Simulation summary

crystal  symmetry  case  theory  remark  result
Ba2H2Se  P-3m1  at 300 K  r2SCAN+rVV10  -  lattice contribution to the thermal conductivity parallel to a 8.7 W/(m·K); κL,b 8.7 W/(m·K); κph ∥ c 8.1 W/(m·K)
CuAl5Te8  C2  at 300 K  r2SCAN+rVV10  -  lattice contribution to the thermal conductivity parallel to a 5.3 W/(m·K); κL,b 5.5 W/(m·K); κph ∥ c 5.5 W/(m·K)
Ba4FeTi2O10  Cmce  at 300 K  r2SCAN+U  -  lattice contribution to the thermal conductivity parallel to a 2.2 W/(m·K); κL,b 1.4 W/(m·K); κph ∥ c 2.1 W/(m·K)
CuGa2AsSe2  #119  at 600 K  DFT-r2SCAN  -  phononic part of the thermal conductivity 4.2 W/(m·K); isotopically pure κph 4.3 W/(m·K); lattice thermal conductivity of a polycrystal with 100 nm grains 2.5 W/(m·K); lattice thermal diffusivity 2.3 mm²/s; volumetric heat capacity at constant volume 1.84 MJ/(m³ K); anharmonic linewidth/frequency (heat-capacity-weighted, %) 3.7
AuCrSnSe3  #63  at 300 K  DFT-r2SCAN  metallic, and in good metals electrons carry most of the heat; the lattice part leaves out scattering by electrons, so may be too high  phononic part of the thermal conductivity 2.0 W/(m·K); isotopically pure κph 2.0 W/(m·K); lattice thermal conductivity of a polycrystal with 100 nm grains 1.3 W/(m·K); lattice thermal diffusivity 1.2 mm²/s; volumetric heat capacity at constant volume 1.71 MJ/(m³ K); anharmonic linewidth/frequency (heat-capacity-weighted, %) 2.7
USb2O6  C2/m  at 300 K  r2SCAN+rVV10  -  phononic part of the thermal conductivity 5.2 W/(m·K); isotopically pure κph 5.2 W/(m·K); lattice thermal conductivity of a polycrystal with 100 nm grains 3.8 W/(m·K); lattice thermal diffusivity 2.3 mm²/s; volumetric heat capacity at constant volume 2.24 MJ/(m³ K); anharmonic linewidth/frequency (heat-capacity-weighted, %) 2.8
Sr7H12Cl2  #174  at 300 K  DFT-r2SCAN  -  lattice contribution to the thermal conductivity parallel to a 4.5 W/(m·K); κL,b 4.5 W/(m·K); κph ∥ c 7.3 W/(m·K)
tavorite LiFe(PO4)(OH)  -  at 300 K  r2SCAN+U  -  phononic part of the thermal conductivity 5.9 W/(m·K); isotopically pure κph 5.9 W/(m·K); lattice thermal conductivity of a polycrystal with 100 nm grains 4.3 W/(m·K); lattice thermal diffusivity 2.2 mm²/s; volumetric heat capacity at constant volume 2.67 MJ/(m³ K); anharmonic linewidth/frequency (heat-capacity-weighted, %) 2.8
4H-ZnS  #186  at 600 K  DFT-r2SCAN  -  phononic part of the thermal conductivity 13 W/(m·K); isotopically pure κph 13 W/(m·K); lattice thermal conductivity of a polycrystal with 100 nm grains 5.8 W/(m·K); lattice thermal diffusivity 6.2 mm²/s; volumetric heat capacity at constant volume 2.06 MJ/(m³ K); anharmonic linewidth/frequency (heat-capacity-weighted, %) 4.1
CeNF  #129  at 600 K  DFT-r2SCAN  -  lattice contribution to the thermal conductivity parallel to a 5.0 W/(m·K); κL,b 5.0 W/(m·K); κph ∥ c 2.5 W/(m·K)
IrSbTe  #198  at 600 K  DFT-r2SCAN  -  phononic part of the thermal conductivity 8.6 W/(m·K); isotopically pure κph 8.7 W/(m·K); lattice thermal conductivity of a polycrystal with 100 nm grains 5.6 W/(m·K); lattice thermal diffusivity 4.7 mm²/s; volumetric heat capacity at constant volume 1.83 MJ/(m³ K); anharmonic linewidth/frequency (heat-capacity-weighted, %) 0.44
CaMg(PO4)F  C2/c  at 300 K  DFT-r2SCAN  -  phononic part of the thermal conductivity 2.1 W/(m·K); isotopically pure κph 2.1 W/(m·K); lattice thermal conductivity of a polycrystal with 100 nm grains 2.0 W/(m·K); lattice thermal diffusivity 0.84 mm²/s; volumetric heat capacity at constant volume 2.53 MJ/(m³ K); anharmonic linewidth/frequency (heat-capacity-weighted, %) 7.0
BaDy2S4  #62  at 300 K  r2SCAN+rVV10  -  phononic part of the thermal conductivity 3.6 W/(m·K); isotopically pure κph 3.7 W/(m·K); lattice thermal conductivity of a polycrystal with 100 nm grains 2.3 W/(m·K); lattice thermal diffusivity 2.4 mm²/s; volumetric heat capacity at constant volume 1.53 MJ/(m³ K); anharmonic linewidth/frequency (heat-capacity-weighted, %) 1.7
ilmenite-type TlSbO3  -  at 300 K  r2SCAN+rVV10  -  phononic part of the thermal conductivity 3.4 W/(m·K); isotopically pure κph 3.5 W/(m·K); lattice thermal conductivity of a polycrystal with 100 nm grains 2.8 W/(m·K); lattice thermal diffusivity 1.8 mm²/s; volumetric heat capacity at constant volume 1.88 MJ/(m³ K); anharmonic linewidth/frequency (heat-capacity-weighted, %) 1.5
Tb2SnS5  #55  at 600 K  DFT-r2SCAN  -  phononic part of the thermal conductivity 1.9 W/(m·K); isotopically pure κph 1.9 W/(m·K); lattice thermal conductivity of a polycrystal with 100 nm grains 1.5 W/(m·K); lattice thermal diffusivity 0.96 mm²/s; volumetric heat capacity at constant volume 1.93 MJ/(m³ K); anharmonic linewidth/frequency (heat-capacity-weighted, %) 4.0
K3BaCu7S6  #12  at 300 K  DFT-r2SCAN  -  phononic part of the thermal conductivity 1.1 W/(m·K); isotopically pure κph 1.1 W/(m·K); lattice thermal conductivity of a polycrystal with 100 nm grains 0.82 W/(m·K); lattice thermal diffusivity 0.58 mm²/s; volumetric heat capacity at constant volume 1.82 MJ/(m³ K); anharmonic linewidth/frequency (heat-capacity-weighted, %) 4.7